Hg3Zn2Te5 (space group I-4m2), uniaxial [001] strain of +2.4% by DFT (PBEsol) => E(ε) − E(0) 1.686 meV/atom, uniaxial normal stress (compression negative) 0.731 GPa
CuGeBiTe (space group R3m) by v2-sregTM => electronic DOS in a window of about ±0.2 eV centered on the Fermi energy 0.175 states/eV per atom, mean Fermi velocity ⟨vF⟩ 5.167 10⁵ m/s
ZnCdHg2SeS2Te (space group Pm) by N12 => B0 50 GPa
InCdBiBr6 (space group P312) by rev-vdW-DF2 => atomic volume 36.0 Å^3/atom